DFT results

SrBi2HfO6 (space group R3) | DFT (r2SCAN) | me* 1.04 m₀
monoclinic Ca2LaBiO6 (space group C2/m, no. 12) | DFT-PBEsol | volume per atom 15.0 Å³/atom
BaSrRhH5 (space group Imm2), -1.2% uniaxial strain along [100] | DFT (r2SCAN) (remark: doubtful) | hole effective mass (harmonic mean over directions) 1.876 m₀
monoclinic Ta3SBr7 (space group Cm, no. 8) | r2SCAN+D3(BJ) | minimum first-shell distance around Ta 2.392 angstrom | maximum distance from Ta to its first-shell neighbors 2.844 angstrom